Computed values

At the HISS level, O vacancy with added H near the amorphous Al₂O₃/amorphous SiO₂ interface (1.2 Å into the amorphous Al2O3 from interface 1) (remark: one site in one model; a metastable level in HSE06; the passivant doesn't stay bonded at the defect; its depth differs with its charge; the same calculation in HSE06 missed its lab check) shows a transition level above valence band of amorphous Al2O3 (+2/+1) of 1.28 eV. According to r²SCAN with a full core hole, an O atom (neighbours Ga at 1.87 Å (which has 4 O), In at 2.15 Å (6 O), In at 2.19 Å (6 O); 3.26 Å from the defect) at an O vacancy (charge +2; the missing O was bonded to 1 In and 2 Ga; nearest metals Ga at 1.8 Å, In at 2.3 Å, Ga at 2.7 Å, Ga at 2.8 Å and In at 3.2 Å) in amorphous In-Ga-O with In:Ga = 1:1 (remark: such values missed their lab check; a learned potential made the glass; includes a lasting rearrangement of the glass) has a shift of the onset of the O K-edge absorption (relative to the same atom without the defect) of -1.06 eV and a shift of the centroid of the O K-edge absorption (relative to the same atom without the defect) of 0.38 eV. According to transition-state theory on HSE06-D3(BJ)//r²SCAN+rVV10, the reaction [C5H7O2]* + Hf(MeCp)2Me(OMe) → Me* + [C5H7O2]Hf(MeCp)2(OMe)* (Hf(MeCp)2Me(OMe) = methoxo(methyl)bis(methylcyclopentadienyl)hafnium) at a full inhibitor layer of acetylacetone (enol) (bound by Hacac + OH* → C5H7O2* + H2O; 3.3 per nm²), less one molecule per cell, on OH-terminated amorphous HfO₂ (6.7 OH nm⁻²) (1.19 nm² cell, gas at 10 Pa) (remark: not checked against measurements; one patch of a glass that a learned potential made; with estimated vibrations) has a log10 of the rate constant of the reaction from the adsorbed state in s⁻¹ (250 °C) of -12.5. According to LAK on r²SCAN geometries, an O atom (bonded to 2 In and 1 Ga; 2.76 Å from the defect) at an O vacancy holding two H (charge 0; as two H on metals; the missing O was bonded to 3 In and 1 Ga; nearest metals Ga at 1.9 Å, In at 2.3 Å, In at 2.4 Å, In at 2.8 Å and In at 3.6 Å) in low-density a-InGaZnO₄ (ρ = 5.53 g/cm³) (remark: such values missed their lab check; a learned potential made the glass; includes a lasting rearrangement of the glass; the sign means little, as η is near 1) has a quadrupole coupling C_Q of ¹⁷O of 3.93 MHz. According to r2SCAN, As substituting for Si at the Σ5 (310)[001] symmetric tilt grain boundary in diamond-cubic Si (most stable site, charge 0, one solute atom per 0.94 nm²) (remark: a carrier is delocalized, so it depends on the cell's size) has a shortest As-Si distance from the solute of 2.39 Å and a Voronoi volume of the As solute of 21.8 Å³. At the HSE06 level, interstitial Ti in wurtzite GaN (P63mc) (charge +3, spin 1/2, about Cs symmetry, nucleus: Ti with 6 N at 1.83 to 2.68 Å and 5 Ga at 2.46 to 2.58 Å, part of the defect and with the most spin) shows a net spin on the atom (in its Voronoi cell) of 0.841 electrons, a net s spin on the atom (in its PAW sphere) of 0.006 electrons, a net p spin on the atom (in its PAW sphere) of 0.007 electrons and a net d spin on the atom (in its PAW sphere) of 0.804 electrons. At the r2SCAN level, an O atom (bonded to 4 In; 3.45 Å from the defect) at an O vacancy holding one H (charge -1; as H on metal; the missing O was bonded to 3 In; nearest metals In at 1.5 Å, In at 2.1 Å, In at 2.4 Å, Zn at 2.4 Å and In at 3.6 Å) in amorphous In-Zn-O with In:Zn = 2:1 (remark: not checked against measurements; a learned potential made the glass; it may ionize in a larger cell; metals trap two of the electrons, and in HSE06 such forms are almost never as stable as charge +1; includes a lasting rearrangement of the glass; without the cell's charged background, about 0.2 eV higher per unit of positive charge; with the core hole its sign may differ) shows an initial-state O 1s binding-energy shift (relative to its element's mean in the defect-free film) of 0.24 eV and an initial-state O 1s binding-energy shift (relative to the same atom without the defect) of 0.18 eV. According to transition-state theory on optB88-vdW//r²SCAN+rVV10, (cyclopentadienyl)tris(dimethylamido)hafnium adsorbed on a full inhibitor layer of hexafluoroacetylacetone (enol) (bound by Hhfac → C5HO2F6* + ½ H2; 2.0 per nm²), less one molecule per cell, on clean W(110) surface (1.48 nm² cell) (remark: not checked against measurements; with estimated vibrations) has a Arrhenius activation energy of molecular desorption (250 °C) of 2.47 eV, a log10 of the rate constant of molecular desorption in s⁻¹ (150 °C) of -5.5, a log10 of the rate constant of molecular desorption in s⁻¹ (250 °C) of 0.2 and a log10 of the rate constant of molecular desorption in s⁻¹ (350 °C) of 4.0. According to HSE06 on r²SCAN geometries, a Ga atom (bonded to 5 O; 3.35 Å from the defect) at an O vacancy holding one H (charge +1; as H on metal; the missing O was bonded to 2 Ga and 2 Zn; nearest metals Zn at 1.8 Å, Zn at 2.0 Å, Ga at 2.5 Å, Zn at 3.0 Å and Ga at 3.0 Å) in amorphous Ga-Zn oxide (Ga:Zn = 1:1) (remark: such values missed their lab check; a learned potential made the glass) has a quadrupole coupling C_Q of ⁷¹Ga of -26.9 MHz. According to transition-state theory on r²SCAN+rVV10, butylphosphonic acid adsorbed on bare TiSi₂ (C54) (001) (1.57 nm² cell) (remark: not checked against measurements; the slab has a lower form) has a Arrhenius activation energy of molecular desorption (250 °C) of 2.35 eV, a log10 of the prefactor of molecular desorption in s⁻¹ (250 °C) of 20.2, a log10 of the rate constant of molecular desorption in s⁻¹ (150 °C) of -7.8, a log10 of the rate constant of molecular desorption in s⁻¹ (250 °C) of -2.5, a log10 of the rate constant of molecular desorption in s⁻¹ (350 °C) of 1.2 and a log10 of the rate constant of molecular desorption in s⁻¹ (450 °C) of 3.8. At the a collision-limit estimate on r²SCAN-D4//PBE0-D3(BJ) level, the gas-phase reaction Ba(acac)2 → Ba(acac) + acac (acac: acetylacetonato) (remark: not checked against measurements) shows a log10 of an upper bound on the high-pressure rate constant in s⁻¹ (200 °C) of -31.1, a log10 of an upper bound on the high-pressure rate constant in s⁻¹ (300 °C) of -22.1 and a log10 of an upper bound on the high-pressure rate constant in s⁻¹ (400 °C) of -15.8. At the r2SCAN level, palladium indium selenide (Pd₅InSe) (P4/mmm, #123) (r2SCAN structure) shows a ballistic conductance per area (across the (001) plane) of 0.376 ×10¹⁵ S/m², a ballistic conductance per area (across the (100) plane) of 0.357 ×10¹⁵ S/m², a ballistic conductance per area (across the (110) plane) of 0.402 ×10¹⁵ S/m², a ballistic conductance per area (across the (101) plane) of 0.389 ×10¹⁵ S/m² and a ballistic conductance per area (across the (111) plane) of 0.404 ×10¹⁵ S/m². According to r2SCAN, L10 CuAu (P4/mmm) (r2SCAN structure) (remark: the lattice has imaginary phonons at 295 K in one or more functionals) has a product ρλ of resistivity and mean free path (constant mean free path, along a) of 7.57 ×10⁻¹⁶ Ω m², a product ρλ of resistivity and mean free path (constant mean free path, along c) of 8.89 ×10⁻¹⁶ Ω m² and a product ρλ of resistivity and mean free path (constant mean free path, from the conductivity's mean over directions) of 7.96 ×10⁻¹⁶ Ω m². At the r²SCAN+rVV10 level, wurtzite AlN co-doped with Ca (4.17% of cation sites) and Ta (2.08% of cation sites) (stress-free, one quasi-random Al45Ca2TaN48 cell) shows a mean Born effective charge of Al (perpendicular to c) of 2.55 e, a mean Born effective charge of Al (along c) of 2.71 e, a mean Born effective charge of Ca (perpendicular to c) of 2.15 e, a mean Born effective charge of Ca (along c) of 2.21 e, a mean Born effective charge of Ta (perpendicular to c) of 3.70 e and a mean Born effective charge of Ta (along c) of 4.40 e. According to harmonic transition-state theory on optB88-vdW//rev-vdW-DF2, hydrogen abstraction from NH₃* by hfac* yielding NH₂* and Hhfac* on the (0001) face of ruthenium (Hhfac: hexafluoroacetylacetone (enol), hfac: hexafluoroacetylacetonate) (remark: the same calculation in rev-vdW-DF2 missed its lab check on barriers; a lower minimum lies just before the saddle) has a log10 of the forward rate constant in s⁻¹ (200 °C, per site at unit coverages) of 3.6, a log10 of the forward rate constant in s⁻¹ (300 °C, per site at unit coverages) of 5.0 and a log10 of the forward rate constant in s⁻¹ (400 °C, per site at unit coverages) of 6.0. According to r²SCAN-D4//ωB97X-D3(BJ), the gas-phase bond fission of CClBr yielding CCl + Br (remark: not checked against measurements) has a bond dissociation energy at 0 K of 2.71 eV.